Calculated properties

Crystal, Symmetry, System, Functional, Remark, Result
monoclinic ZrTiSe4, P2/m, "Gd incorporated on the Ti sublattice (GdTi), 1 out of 4", rVV10, -, DOS within ~0.4 eV of EF 0.246 states/eV per atom; spin polarization around the Fermi energy 2.62 %; net μ_spin per cell 6.909 Bohr magnetons; largest local magnetic moment (spin contribution) 6.894 Bohr magnetons
orthorhombic SrFe2ZrO6, Pmn21, -, WC, not the ground state, DOS within ~0.4 eV of EF 0.573 states/eV per atom; spin polarization around the Fermi energy -57.13 %; largest local magnetic moment (spin contribution) 2.842 Bohr magnetons
tetragonal Pt3Al, P4/mbm, "Mg incorporated on the Al sublattice (MgAl), 1 out of 8", r2SCAN+SOC, -, DOS within ~0.4 eV of EF 0.541 states/eV per atom
orthorhombic Co2HfSi2, Fmmm, -, HSE, -, DOS within ~0.4 eV of EF 0.288 states/eV per atom